Simulation summary

tetragonal GeS<sub>2</sub> (P4<sub>2</sub>/nmc), Pt<sub>Ge</sub>, 1 in 8
functional: TPSS
spectral reflectance at 589 nm: 24.94 %
index of refraction at 589 nm: 2.893
optical constant k at λ = 589 nm: 0.512
index of refraction at 193 nm: 1.926

B2 NiMn (Pm-3m)
functional: PBEsol
spectral reflectance at 589 nm: 47.92 %
index of refraction at 589 nm: 3.340
optical constant k at λ = 589 nm: 2.611
index of refraction at 193 nm: 1.014
optical constant k at λ = 193 nm: 1.522

HfO2 (Pca21), Mg substituting for Hf, 1 in 8
functional: PBEsol
spectral reflectance at 589 nm: 9.475 %
index of refraction at 589 nm: 1.827
optical constant k at λ = 589 nm: 0.284
index of refraction at 193 nm: 2.737
optical constant k at λ = 193 nm: 0.835

trigonal TaMoCN (P-3m1), O<sub>i</sub><sup>0</sup>, 32-atom cell
functional: r²SCAN
spectral reflectance at 589 nm: 55.36 %
index of refraction at 589 nm: 3.435
optical constant k at λ = 589 nm: 3.333
index of refraction at 193 nm: 2.211
optical constant k at λ = 193 nm: 1.935

hexagonal intermetallic Zr<sub>3</sub>Ti<sub>3</sub>GaBi<sub>2</sub> (P-62m)
functional: TM
spectral reflectance at 589 nm: 45.19 %
index of refraction at 589 nm: 2.931
optical constant k at λ = 589 nm: 2.437
index of refraction at 193 nm: 1.471
optical constant k at λ = 193 nm: 2.868

NaAgF2 (P63/mmc), Cd substituting for Na, 1 in 8
functional: N12
spectral reflectance at 589 nm: 3.586 %
index of refraction at 589 nm: 1.465
optical constant k at λ = 589 nm: 0.038
index of refraction at 193 nm: 1.543
optical constant k at λ = 193 nm: 0.558

HfAu4Zn3 (Cmmm)
functional: PBEsol
spectral reflectance at 589 nm: 68.39 %
index of refraction at 589 nm: 2.013
optical constant k at λ = 589 nm: 4.049
index of refraction at 193 nm: 1.248
optical constant k at λ = 193 nm: 1.719

IrPb4 (P4/nbm)
functional: SCAN+rVV10
spectral reflectance at 589 nm: 61.06 %
index of refraction at 589 nm: 3.041
optical constant k at λ = 589 nm: 3.861
index of refraction at 193 nm: 0.805
optical constant k at λ = 193 nm: 2.134